Simulation summary

Compound, System, Theory, Remark, Result
(2×1)-reconstructed Si0.5Ge0.5(100) surface with each dimer atom terminated by one chlorine atom, "etch step (*Si)GeCl3 + *Si-Cl → *Si-*Si + GeCl4(g), where the two that stay were already bonded before the step (GeCl4 leaving, with a neighbour's Cl; once the site has reacted with 2 HCl), Ge site, reactant r(Ge-Cl) = 2.15, 2.15, 2.15 Å and r(Ge-Si) = 2.43 Å, rupture of the 2.43 Å bond, A_cell = 1.22 nm²", HSE06-D3(BJ)//r2SCAN+rVV10 with a ωB97M-V cluster correction, r2SCAN+rVV10 missed its lab check on barriers; includes the strain of a crowded layer; one random arrangement of the alloy, "activation energy 2.16 eV; largest forward energy span between any two states of the reaction profile, including desorption 2.16 eV"
gas-phase ligand-exchange reaction WHCl4 + SiH4 → WH2Cl3 + SiH3Cl, -, ωB97X-D3(BJ), a structure keeps a stray imaginary mode, entropy of reaction at 298 K and 1 bar 27.2 J/(mol K); vibrational zero-point term in Δ_rH 0.5 kJ/mol